| compound | functional | remark | result |
|---|---|---|---|
| vacancy of S beside a vacancy of S across the layer in free-standing monolayer 2H-WS2 | r2SCAN+rVV10 | not checked against measurements | formation energy in the 0 charge state from α-S 5.97 eV; defect formation energy in the neutral charge state, W-rich limit 3.42 eV; defect formation energy in the neutral charge state, S-rich limit 5.97 eV |
| Hf_Mo with an adjacent Te vacancy in freestanding single-layer 2H-MoTe$_2$ | r2SCAN+rVV10 | a lower bound, as the guest's own compounds aren't counted; not checked against measurements | neutral defect formation energy under Mo-rich conditions, with μ_Hf referenced to hcp Hf 1.21 eV; neutral defect formation energy under Te-rich conditions, with μ_Hf referenced to hcp Hf 0.88 eV |
| freestanding 2H-phase WSe$_2$ monolayer with one W atom replaced by Se under 2% in-plane biaxial compression | r2SCAN+rVV10 | not checked against measurements | formation energy when neutral (from solid Se and bcc W) 5.61 eV; defect formation energy in the neutral charge state, W-rich limit 6.40 eV; defect formation energy in the neutral charge state, Se-rich limit 4.03 eV |
| interstitial Cr inside the layer in free-standing monolayer 2H-MoSe2 | rev-vdW-DF2 | the same atoms are lower as another defect; not checked against measurements | defect formation energy in the neutral charge state, with the Cr chemical potential set by bcc Cr 3.31 eV |